Computed values

Formula; System; Functional; Remark; Result
Cl-passivated Si(100)-2×1 with each dimer atom bonded to one Cl; reaction SiH3Cl → SiH3* + Cl* (opening one of the surface's Si-Si bonds), slab cell with a surface area of 1.18 nm²; rev-vdW-DF2//r2SCAN+rVV10; r2SCAN+rVV10 missed its lab check on barriers; "activation barrier (from the adsorbed state) 2.72 eV; transition-state energy (relative to the separated reactants) 2.53 eV"
OH-terminated a-SiO2, 4.1 OH/nm²; "etch step (*O)2SiF2 + HF(g) + HF(g) → (*O)SiF3 + *OH + HF(g) (HF breaking the Si-O back bond, with a second HF as the proton's relay; once the site has reacted with 1 HF), initial bond lengths at one Si site: Si–F 1.57 and 1.57 Å, Si–O 1.61 and 1.61 Å, cell area 1.45 nm²"; rev-vdW-DF2//r2SCAN+rVV10; "r2SCAN+rVV10 missed its lab check on barriers; one patch of a glass that a learned potential made; one site of one small amorphous model; the surface is metastable, as it has a lower form"; "activation barrier (from the adsorbed state) 1.32 eV; transition-state energy (relative to the separated reactants) 0.13 eV; reverse barrier (from the adsorbed products) 0.95 eV"
Si0.5Ge0.5(100)-2×1 capped with one H per dimer atom; etch step (*Ge)2(*SiH)GeH + CF3(g) → (*Ge)2(*SiH)Ge• + CHF3(g) (CF3• taking H), A = 1.22 nm² per surface cell; r2SCAN+rVV10; "this method missed its lab check on barriers; no saddle was found; one random arrangement of the alloy; semilocal DFT tends to lower or remove radicals' barriers; the barrier from the intact adsorbed state is unknown"; "activation barrier (from the start of the path) 0.00 eV; overall barrier (largest rise from any state to a later one, desorption included) 0.18 eV"